SrLaCuO4 [I4mm]
functional: DFT (LDA)
DOS near EF (about ±0.2 eV): 0.246 states/eV per atom

HfTiNbN3 [Imm2]
functional: DFT-PBEsol
DOS near EF (about ±0.2 eV): 0.364 states/eV per atom

W [Im-3m]
functional: SCAN
DOS near EF (about ±0.2 eV): 0.400 states/eV per atom
Fermi velocity averaged over the Fermi surface: 9.124 10⁵ m/s

HfTiSi2 (100) [Pmn21], 3.7 Å thick layer
functional: vdW-DF-cx
DOS near EF (about ±0.2 eV): 0.700 states/eV per atom

L10 NiCu (101), 10.0 Å thick layer
functional: DFT (LDA)
remark: doubtful
DOS near EF (about ±0.2 eV): 1.223 states/eV per atom

TaMoCN [P3m1]
functional: r2SCAN+SOC
DOS near EF (about ±0.2 eV): 0.237 states/eV per atom
Fermi velocity averaged over the Fermi surface: 3.558 10⁵ m/s

TiSn2SSe5 [Cm]
functional: DFT (LDA)
DOS near EF (about ±0.2 eV): 0.279 states/eV per atom

PdNiSi2 [Pmc21], (010) surface, 5.9 Å film
functional: AM05
DOS near EF (about ±0.2 eV): 0.569 states/eV per atom

TiZrCN (110) [P4/mmm], 11.2 Å thick layer
functional: r2SCAN+rVV10
DOS near EF (about ±0.2 eV): 0.354 states/eV per atom

FeCo3 [Pm-3m], (111) surface, 8.0 Å film
functional: DFT-PBEsol
DOS near EF (about ±0.2 eV): 1.030 states/eV per atom
DOS spin polarization near EF: -61.74 %
maximum local spin moment: 2.713 μB

ZrTi2N3 (110) [I4/mmm], 4.4 Å thick layer
functional: DFT-PBEsol
DOS near EF (about ±0.2 eV): 0.496 states/eV per atom

WMo2 (001) [Fmmm], 6.7 Å thick layer
functional: DFT (LDA)
DOS near EF (about ±0.2 eV): 0.946 states/eV per atom

LaY (11-20) [P-6m2], 10.7 Å thick layer
functional: DFT-PBE
DOS near EF (about ±0.2 eV): 1.590 states/eV per atom

delta′-NbN (10-10) [P63/mmc], 5.2 Å thick layer
functional: DFT-PBE
DOS near EF (about ±0.2 eV): 0.779 states/eV per atom

NbMo (100) [P2/m], 9.3 Å thick layer
functional: DFT-r2SCAN
DOS near EF (about ±0.2 eV): 0.630 states/eV per atom

Ni2TlS2 (101) [I4/mmm], 10.7 Å thick layer
functional: r2SCAN+rVV10
DOS near EF (about ±0.2 eV): 0.854 states/eV per atom

α-Bi
functional: DFT-r2SCAN
remark: doubtful
DOS near EF (about ±0.2 eV): 0.050 states/eV per atom

PtNiGe2, (010) slab, ~11 Å thick, indexed on the ordered crystal's axes, outermost Ge replaced by Si
functional: r2SCAN+SOC
DOS near EF (about ±0.2 eV): 0.356 states/eV per atom

Ti2AlN (11-20) [P63/mmc], 7.5 Å thick layer
functional: DFT (LDA)
DOS near EF (about ±0.2 eV): 0.656 states/eV per atom

ThCo2Si2 [I4/mmm], (100) surface, 8.0 Å film
functional: DFT-PBEsol
DOS near EF (about ±0.2 eV): 0.572 states/eV per atom
maximum local spin moment: 0.000 μB

Ge3C (10-10) [P63mc], 6.2 Å thick layer
functional: DFT (LDA)
DOS near EF (about ±0.2 eV): 0.469 states/eV per atom

Cu2TlSe2 (101) [I4/mmm], 3.7 Å thick layer
functional: DFT-PBEsol
remark: doubtful
DOS near EF (about ±0.2 eV): 0.227 states/eV per atom

WGeSi (100) [Ibam], 8.0 Å thick layer
functional: DFT-PBEsol
DOS near EF (about ±0.2 eV): 0.661 states/eV per atom

MoReS4 [Cm], sheet, 1 layer
functional: WC
DOS near EF (about ±0.2 eV): 0.501 states/eV per atom